Simulation summary

[r2SCAN meta-GGA] half-Heusler ScNiSb (F-43m), (111) surface, ending in Sb over Ni, from the bulk band edges: ionization potential (IP) = 4.94 eV
[r2SCAN meta-GGA] Zn3GeF8 (Cm), (010) surface, ending in Zn3GeF8 over Zn3GeF8, from the bulk band edges: ionization potential (IP) = 7.34 eV
[HSE06 hybrid DFT] ordered Hf0.5Zr0.5O2 (10-1) (P21, #4), terminated by 2 O over O, from the bulk band edges: ionization potential (IP) = 6.94 eV
[HSE06 hybrid DFT] As4BeGe2Zn (110) (I-4, #82), terminated by BeGeAs2 over As, from the bulk band edges: ionization potential (IP) = 5.36 eV
[r2SCAN meta-GGA] scheelite-type BaMoO4 (I41/a), (101) surface, ending in Ba over O, from the bulk band edges: ionization potential (IP) = 5.92 eV
[HSE06 hybrid DFT] potassium hexafluoroarsenate (KAsF6) (R-3, #148), (10-11)-oriented surface, terminated by a half-occupied layer of K over F, from the bulk band edges: ionization potential (IP) = 9.44 eV
[HSE06 hybrid DFT] iron trigallide (FeGa3) (P42/mnm, #136), (111)-oriented surface, terminated by Ga over 2 Ga, from the bulk band edges: ionization potential (IP) = 4.70 eV
[r2SCAN+rVV10] Ag2In2TeSe3 (C2), (110) surface, ending in Se over In, from the bulk band edges: ionization potential (IP) = 5.62 eV
[HSE06 hybrid DFT] SnIrS (P21/c), (010) surface, ending in Sn over S, from the bulk band edges: ionization potential (IP) = 5.13 eV
[HSE06 hybrid DFT] As2Cs4MnS8 (-111) (P-1, #2), terminated by S over 2 Cs, from the bulk band edges: ionization potential (IP) = 5.04 eV
[r2SCAN meta-GGA] CaMgOS (100) (Pca21, #29), terminated by Mg over O, from the bulk band edges: ionization potential (IP) = 5.17 eV
[HSE06 hybrid DFT] CoF8Y2 (11-1) (C2/m, #12), terminated by F over YF, F and F, from the bulk band edges: ionization potential (IP) = 7.33 eV